DFT results

K4TlPu3Se8 (space group R-3m) by r2SCAN+rVV10 => mean Bader charge on potassium atoms 0.80 e, mean Bader charge on thallium atoms 0.66 e, mean Bader charge on plutonium atoms 1.79 e, mean Bader charge on selenium atoms -1.15 e
AmCs2Br5 (space group No. 62) by r2SCAN+rVV10 => mean Bader charge on cesium atoms 0.86 e, mean Bader charge on americium atoms 1.86 e, mean Bader charge on bromine atoms -0.72 e
Ba6Ge2NH (space group No. 14) by r2SCAN+rVV10 => mean Bader charge on barium atoms 1.15 e, mean Bader charge on germanium atoms -2.14 e, mean Bader charge on nitrogen atoms -1.84 e, mean Bader charge on hydrogen atoms -0.76 e
Pb4Ti6Zr (space group No. 166) by r²SCAN => mean Bader charge on zirconium atoms 1.32 e, mean Bader charge on titanium atoms 0.81 e, mean Bader charge on lead atoms -1.54 e
CuPdRu2Sc4 (space group No. 166) by r²SCAN => mean Bader charge on scandium atoms 1.51 e, mean Bader charge on ruthenium atoms -1.80 e, mean Bader charge on palladium atoms -1.45 e, mean Bader charge on copper atoms -1.01 e
TiNa2Te3O12 (space group No. 12) by r²SCAN => mean Bader charge on sodium atoms 0.92 e, mean Bader charge on titanium atoms 2.41 e, mean Bader charge on tellurium atoms 3.52 e, mean Bader charge on oxygen atoms -1.23 e
NpPb2Cs3Se6 (space group No. 12) by r2SCAN+rVV10 => mean Bader charge on cesium atoms 0.77 e, mean Bader charge on lead atoms 0.97 e, mean Bader charge on neptunium atoms 1.90 e, mean Bader charge on selenium atoms -1.03 e
InLiKI3 (space group No. 11) by r2SCAN+rVV10 => mean Bader charge on potassium atoms 0.83 e, mean Bader charge on lithium atoms 0.89 e, mean Bader charge on indium atoms 0.63 e, mean Bader charge on iodine atoms -0.78 e